When substitutional Si on W sites at the WSi2(110)/TaN(0001) interface (tetragonal WSi2, Ta-terminated WC-type TaN) (substituting on the most open W site, one antisite atom per 0.71 nm², matched at 4:9 surface cells, rotated by 0.2°, TaN strained by 3.1% and 2.3%) is calculated with r2SCAN (remark: not checked against measurements; an idealized interface, with no sites tried inside the TaN), the segregation energy E_seg (zero: solute substituting in bulk WSi2, negative: bound) is -4.08 eV.

When S substituting on the Si site at the (211) twin interface in C11b-type WSi2 (areal solute density 1/0.85 nm⁻²) is calculated with PBEsol (remark: not checked against measurements), the energy of the solute at its most stable segregation site minus that on a substitutional site in bulk WSi2 is -1.24 eV.

When S substituting for Si at the coincidence interface of tetragonal WSi2(110) with Si-terminated 3C-SiC(111) (one solute atom per 0.71 nm², matched at 4:9 surface cells, rotated by 0.2°, SiC strained by -1.7% and -2.5%) is calculated with PBEsol (remark: not checked against measurements; an idealized interface, with no sites tried inside the SiC), the energy of the solute at its most stable segregation site minus that on a substitutional site in bulk WSi2 is -2.34 eV.

We ran r2SCAN on S substituting for W at the coincidence interface of tetragonal WSi2(110) with N-terminated TiN(111) (on the highest-compression W site, 1 solute per 0.71 nm², 4:9 surface-cell ratio, 0.2° in-plane rotation, TiN under 1.2% and 0.4% strain) (remark: not checked against measurements; an idealized interface, with no sites tried inside the TiN; the solute relaxes over 1 Å off that site) and found that its segregation energy E_seg (zero: solute substituting in bulk WSi2, negative: bound) is -4.59 eV.